At the HSE06 + one-dimensional multiphonon theory level, Al on Si's site in β-Si3N4 (P63/m) (net spin 1 μB at charge 0 and 0 μB at charge -1) (remark: from an extrapolated curve; near or past the s-wave limit, so it only shows fast capture; such values missed their lab check badly, and real capture can be far faster) shows a direct non-radiative multiphonon capture cross-section for holes at 300 K, defect initially in charge state -1 of 2.3e-13 cm², a direct non-radiative multiphonon capture cross-section for holes at 150 K, defect initially in charge state -1 of 4.8e-13 cm², a direct non-radiative multiphonon capture cross-section for holes at 450 K, defect initially in charge state -1 of 1.4e-13 cm², a hole trapping coefficient at 300 K via direct multiphonon emission, trap charge state -1 prior to capture of 2.7e-06 cm³/s and an Ea(σp) near 300 K, q = -1 before capture of -0.03 eV. At the HISS + one-dimensional multiphonon theory with HSE06 coupling level, Ni incorporated on the Si sublattice (NiSi) in β-SiC (net spin 2 μB at charge 0 and 3 μB at charge -1) (remark: from an extrapolated curve; other routes probably dominate; such values missed their lab check badly, and real capture can be far faster) shows a direct non-radiative multiphonon capture cross-section for holes at 300 K, defect initially in charge state -1 of 4.5e-17 cm². At the r2SCAN + one-dimensional multiphonon theory with HSE06 coupling level, Lu incorporated on the Hf sublattice (LuHf) in orthorhombic HfO2 (hafnium oxide) (Pca21) (net spin 2 μB at charge +1 and 1 μB at charge 0) (remark: the same atoms are lower as another defect; one charge would lose its carrier to a band; from an extrapolated curve; near or past the s-wave limit, so it only shows fast capture; such values missed their lab check badly, and real capture can be far faster) shows a direct non-radiative multiphonon capture cross-section for holes at 300 K, defect initially in charge state 0 of 1.2e-17 cm². At the r2SCAN + one-dimensional multiphonon theory with HSE06 coupling level, As on Ga's site in wurtzite GaN (P63mc) (net spin 0 μB at charge +2 and 1 μB at charge +1) (remark: one charge is never the lowest (negative U); other routes probably dominate; such values missed their lab check badly, and real capture can be far faster) shows a direct non-radiative multiphonon capture cross-section for holes at 300 K, defect initially in charge state +1 of 7.6e-23 cm². At the r2SCAN + one-dimensional multiphonon theory with HSE06 coupling level, an As–C defect pair (AsSi–CSi) in diamond cubic Si (Fd-3m) (net spin 1 μB at charge 0 and 0 μB at charge -1) (remark: the pair isn't bound at some charges; from an extrapolated curve; other routes probably dominate; such values missed their lab check badly, and real capture can be far faster) shows a direct non-radiative multiphonon capture cross-section for holes at 300 K, defect initially in charge state -1 of 4.4e-20 cm². At the r2SCAN + one-dimensional multiphonon theory with HSE06 coupling level, As on Si's site next to a vacancy of O in alpha-quartz SiO2 (P3221) (net spin 0 μB at charge +1 and 1 μB at charge 0, in a metastable form at charge 0) (remark: one vibration describes it poorly; from an extrapolated curve; near or past the s-wave limit, so it only shows fast capture; such values missed their lab check badly, and real capture can be far faster) shows a σn(T = 300 K) for direct multiphonon capture of an electron at a defect of charge +1 of 4e-14 cm². At the HSE06 + one-dimensional multiphonon theory level, W incorporated on the Ga sublattice (WGa) in monoclinic InGaZnO4 (indium gallium zinc oxide) (P2/m) (with its cations ordered, net spin 0 μB at charge +3 and 1 μB at charge +2) (remark: from an extrapolated curve; other routes probably dominate; such values missed their lab check badly, and real capture can be far faster) shows a σn(T = 300 K) for direct multiphonon capture of an electron at a defect of charge +3 of 5e-16 cm², a σn(T = 150 K) for direct multiphonon capture of an electron at a defect of charge +3 of 9.6e-16 cm², a σn(T = 450 K) for direct multiphonon capture of an electron at a defect of charge +3 of 3.3e-16 cm², a Cn (300 K, direct multiphonon capture, defect charge q = +3 before capture) of 1.2e-08 cm³/s and an apparent activation energy for thermally activated electron capture, from σn(T) near 300 K, capture at charge +3 of -0.02 eV.